[DFT-PBEsol] Co (space group P6/mmm), (0001) facet, film thickness 6.4 Å (remark: doubtful): magneto-crystalline anisotropy energy per atom (positive values indicate an easy axis) = -0.197 meV/atom, MCA energy per film area (positive: easy axis, negative: easy plane) = -1.923 mJ/m²